{"formula": "Au1 Ta4", "sg": "Fmmm", "case": "(001) plane strained biaxially by +1.6%", "xc": "MACE-MPA-0 (machine-learned potential)", "strain energy per atom [meV atom⁻¹]": 6.619, "average in-plane stress (σ_xx + σ_yy)/2 (tensile > 0) [GPa]": 3.601}
{"formula": "Pb6STe5", "sg": "C2/m", "case": "-2% biaxial strain in the (010) plane", "xc": "GFN1-xTB (tight binding)", "strain energy per atom [meV atom⁻¹]": 12.37, "average in-plane stress (σ_xx + σ_yy)/2 (tensile > 0) [GPa]": -3.480}
{"formula": "ordered Cs₀.₇₅Na₀.₂₅Te", "sg": "Immm", "case": "-0.8% [001] uniaxial strain", "xc": "PBEsol", "strain energy per atom [meV atom⁻¹]": 0.243, "uniaxial stress σ (positive in tension) [GPa]": -0.177}
{"formula": "C₁₂H₁₆CdN₂S₈", "sg": "C2/m", "case": "+1.6% equibiaxial strain in (010), other strain components zero", "xc": "r2SCAN+D3(BJ)", "strain energy per atom [meV atom⁻¹]": 0.753, "average in-plane stress (σ_xx + σ_yy)/2 (tensile > 0) [GPa]": 0.546}